compound  space group  system  functional  remark  surface energy per unit area [J/m²]
(11-20) hexagonal Sc₂N surface  #186  9.6 Å film  r2SCAN+D3(BJ)  doubtful: the cells may differ in a second way, such as a distortion that only some of them made, so their differences needn't come from the stated change  2.0